First-principles data

We ran DFT (PBEsol) on the band of the symmetric Si-C stretch of CH3 bonded to Si (mixed with the symmetric Si-O stretch of O bonded to two Si; one mode per cell) at the reacting site before the step O-SiMe3* + SiH2(NEt2)2 → O-SiH2(NEt2)* + SiMe3(NEt2) (earlier: SiMe3(NMe2) binds at O-H and loses NMe2 as HNMe2) on hydroxylated α-cristobalite SiO$_{2}$(101) (single silanols, 4.9 OH/nm²) (A$_{cell}$ = 1.6 nm²) (remark: not checked against measurements; less sure, as it couples to atoms that were held; rough, from few k-points) and found that its IR intensity per cell summed over both in-plane directions is 1.1 km/mol.